Calculated properties

GAM predicts that the neutral point defect v_Hf (site 2 of 4) in a sheet of Hf4 S1 Te9 Zr1 (30-atom simulation cell, with respect to the elemental phases) (remark: doubtful: it includes the strain energy of another functional's geometry) has a formation enthalpy of 2.3 eV. HSE06 predicts that the neutral point defect La_Pd (9-fold site) in trigonal La1 Pd1 Tl1 in P31m (27-atom simulation cell, with respect to the elemental phases) (remark: doubtful: it includes the strain energy of another functional's geometry) has a formation enthalpy of 3.4 eV. r²SCAN+D3(BJ) gives the neutral point defect Sb_Bi (site 2 of 4) in trigonal Bi4 Sb2 Se3 Te6 in P3m1 (45-atom simulation cell, with respect to the elemental phases) a formation enthalpy of 0.4 eV. r²SCAN+rVV10 predicts that the neutral point defect v_As (site 1 of 4) in trigonal As2 In3 P1 in P3m1 (48-atom simulation cell, with respect to the elemental phases) (remark: doubtful: it includes the strain energy of another functional's geometry) has a formation enthalpy of 2.8 eV. r²SCAN predicts that the neutral point defect v_Fe in tetragonal Eu1 Fe2 P2 in I4/mmm (25-atom simulation cell, with respect to the elemental phases) (remark: doubtful: it includes the strain energy of another functional's geometry) has a formation enthalpy of 0.8 eV. PBEsol predicts that a neutral S vacancy (site 3 of 4) in Mg2Pb5S4Se3 in R3m (42-atom cell, from the pure elements) (remark: doubtful: it relaxed to a cell whose proportions differ from the given one's by over 8%) has a formation enthalpy of 2.0 eV. r²SCAN predicts that the neutral point defect v_H in a sheet of Cl1 H1 Lu1 (24-atom simulation cell, with respect to the elemental phases) has a formation enthalpy of 0.8 eV. HSE06 predicts that a neutral Se-on-Cu antisite in Ba4Cu3O6Se in Im-3m (28-atom cell, from the pure elements) (remark: doubtful: it includes the strain energy of another functional's geometry) has a formation enthalpy of 0.8 eV. LDA gives the neutral point defect Oᵢ in monoclinic Al3 Ga1 N3 P1 in Cm (32-atom simulation cell, with respect to the elemental phases) (remark: doubtful: it includes the strain energy of another functional's geometry) a formation enthalpy of -1.7 eV. HSE06+D3(BJ) predicts that the neutral point defect v_Se (site 5 of 5) in trigonal Ge1 Se10 Sn4 in P3̄m1 (45-atom simulation cell, with respect to the elemental phases) (remark: doubtful: it includes the strain energy of another functional's geometry) has a formation enthalpy of 1.7 eV. HSE06 predicts that a neutral Zr-on-Ti antisite in ZrTiGe2Te2 in P4mm (24-atom cell, from the pure elements) (remark: doubtful: it includes the strain energy of another functional's geometry) has a formation enthalpy of -0.7 eV. r²SCAN predicts that the neutral point defect Oᵢ in trigonal Ba3 O9 Sn1 Ti2 in P3̄m1 (30-atom simulation cell, with respect to the elemental phases) has a formation enthalpy of 2.0 eV. r²SCAN+D3(BJ) gives the neutral point defect Va_Ti (15-fold site) in rhombohedral Ti6 V7 in R3̄m (supercell of 52 atoms, under vanadium-rich conditions) a formation enthalpy of 3.7 eV. SCAN predicts that the neutral point defect v_Hg (site 1 of 2) in tetragonal Cd1 Hg3 Te4 in I4̄2m (32-atom simulation cell, with respect to the elemental phases) (remark: doubtful: it includes the strain energy of another functional's geometry) has a formation enthalpy of 1.6 eV. PBEsol predicts that the neutral point defect v_Fe (next to 4 Fe, 2 Ni and 6 Pt) in orthorhombic Fe6 Ni1 Pt5 in Immm (36-atom simulation cell, with respect to the elemental phases) has a formation enthalpy of 1.9 eV. rev-vdW-DF2 predicts that the neutral point defect v_Ni (9-fold site) in trigonal Al1 Ni1 Sc1 in P31m (27-atom simulation cell, with respect to the elemental phases) (remark: doubtful: it includes the strain energy of another functional's geometry) has a formation enthalpy of 1.7 eV. PET-OMAD-S (machine-learned potential) gives a neutral Cu vacancy in Pd2CuSn in P4/mmm (32-atom cell, from the pure elements) a formation enthalpy of 0.4 eV. r²SCAN predicts that a neutral Mg vacancy in Mg2Sc3Ni3 in P63/mcm (32-atom cell, from the pure elements) has a formation enthalpy of 1.6 eV. r²SCAN gives the neutral point defect v_Ag (13-fold site) in monoclinic Ag2 Al4 Cu3 Ti1 in Cm (30-atom simulation cell, with respect to the elemental phases) (remark: doubtful: it includes the strain energy of another functional's geometry) a formation enthalpy of 0.3 eV. r²SCAN+rVV10 gives the neutral point defect v_Ni (site 2 of 3) in tetragonal La2 Ni3 P4 in P4̄m2 (36-atom simulation cell, with respect to the elemental phases) a formation enthalpy of 1.0 eV. vdW-DF2 gives a neutral H vacancy in K2LiAlH6 in Fm-3m (40-atom cell, from the pure elements) a formation enthalpy of 1.7 eV. r²SCAN predicts that the neutral point defect v_N (site 3 of 4) in monoclinic Al2 In1 N2 P1 in Cm (36-atom simulation cell, with respect to the elemental phases) has a formation enthalpy of 3.6 eV. r²SCAN gives the neutral point defect v_Ru in rhombohedral Cu2 Ru1 Sc4 Zn1 in R3̄m (32-atom simulation cell, with respect to the elemental phases) a formation enthalpy of 2.0 eV. MACE-MPA-0 (machine-learned potential) gives the neutral point defect v_Cu in hexagonal Ag1 Cu1 La1 Zn3 in P6̄m2 (36-atom simulation cell, with respect to the elemental phases) a formation enthalpy of 0.8 eV.